{"compound": "AgFeCrF7", "space_group": "Cc", "method": "r2SCAN+rVV10", "density [g/cm³]": 4.66, "energy above competing phases [meV/atom]": 12, "cohesive energy [eV/atom]": 4.35}
{"compound": "LuB3O6", "space_group": "R3", "method": "GGA-PBE", "density [g/cm³]": 6.16, "cohesive energy [eV/atom]": 6.76}
{"compound": "RbNaCoO3", "space_group": "C2/c", "method": "r2SCAN+U", "density [g/cm³]": 4.24, "energy above competing phases [meV/atom]": 41}
{"compound": "antimony oxysulfide", "space_group": "Pmmn", "experimental value": "Sb2OS2 (kermesite, P-1): density = 4.6 g/cm³", "method": "r2SCAN+D4", "density [g/cm³]": 4.43, "energy above competing phases [meV/atom]": 97}
{"compound": "CoOsO4", "space_group": "F-43m", "method": "GGA-PBE", "density [g/cm³]": 3.52, "cohesive energy [eV/atom]": 5.12, "states at Fermi level [per eV per atom]": 0.51}
{"compound": "TiGeSb", "space_group": "P4/nmm", "method": "GGA-PBE", "density [g/cm³]": 7.01, "energy above competing phases [meV/atom]": -12, "cohesive energy [eV/atom]": 4.33, "states at Fermi level [per eV per atom]": 0.45}
{"compound": "NiMnS2", "space_group": "P-3m1", "method": "r²SCAN", "density [g/cm³]": 4.79, "energy above competing phases [meV/atom]": 15, "cohesive energy [eV/atom]": 4.24}
{"compound": "Mn3As", "space_group": "Cmcm", "method": "r²SCAN", "density [g/cm³]": 7.03, "energy above competing phases [meV/atom]": 157, "cohesive energy [eV/atom]": 3.26, "states at Fermi level [per eV per atom]": 0.53}
{"compound": "CuCoO3", "space_group": "P1", "method": "r2SCAN+U", "density [g/cm³]": 6.30}
{"compound": "BaRh2Sb2", "space_group": "P4/nmm", "system": "without spin polarization", "method": "r²SCAN", "density [g/cm³]": 8.39, "cohesive energy [eV/atom]": 4.38, "states at Fermi level [per eV per atom]": 0.65}
{"compound": "CaPt4Zn2", "space_group": "I4/mmm", "method": "r²SCAN", "density [g/cm³]": 13.63, "energy above competing phases [meV/atom]": 232, "cohesive energy [eV/atom]": 4.53, "states at Fermi level [per eV per atom]": 0.61}
{"compound": "RhO(OH)", "space_group": "Pmn21", "method": "r2SCAN+rVV10", "density [g/cm³]": 6.92, "cohesive energy [eV/atom]": 4.53}
{"compound": "Ca2SbI", "space_group": "Pnma", "method": "r²SCAN", "density [g/cm³]": 3.99, "energy above competing phases [meV/atom]": 55, "cohesive energy [eV/atom]": 3.43}
{"compound": "Tc3AlC", "space_group": "Pm-3m", "method": "r²SCAN", "density [g/cm³]": 8.36, "energy above competing phases [meV/atom]": 265, "cohesive energy [eV/atom]": 6.03, "states at Fermi level [per eV per atom]": 0.63}
{"compound": "CsKTe2", "space_group": "Fm-3m", "method": "GGA-PBE", "density [g/cm³]": 4.11, "energy above competing phases [meV/atom]": 326, "cohesive energy [eV/atom]": 2.15, "states at Fermi level [per eV per atom]": 1.00}
{"compound": "MoPt3", "space_group": "P63/mmc", "method": "GGA-PBE", "density [g/cm³]": 18.19, "energy above competing phases [meV/atom]": 67, "cohesive energy [eV/atom]": 5.97, "states at Fermi level [per eV per atom]": 0.76}